{"formula": "film of NaCl(100) on BaNb2O6(021)", "xc": "r²SCAN+rVV10", "W_sep [J m-2]": 0.37, "shortest interatomic distance across the interface [Å]": 2.31, "interface dipole potential [eV]": 0.41}